Computed values

hybrid DFT (HSE06) run on popovite (Cu₅O₁₀As₂) finished: largest atomic moment = 0.75 μB, magnetisation = 0.00 T, lead of parallel spins over the best other order = -8 meV per magnetic atom
DFT (r2SCAN) run on AgRh₂₄Co₂₃As₂₄ [Pm] (remark: the magnetic order is undecided) finished: largest atomic moment = 1.05 μB, magnetisation = 0.23 T, size of the spin polarisation at Fermi level = 47 %, lead of parallel spins over the best other order = 3 meV per magnetic atom